DFT results

[DFT (PBEsol)] Br3Cl3Cs2Ge2 [No. 8]: formation energy from the elements = -1.3 eV/atom
[WC] wurtzite CdSe [P63mc]: me* = 0.04 m_e [measured: electron mass = 0.13 m_e (mean value)]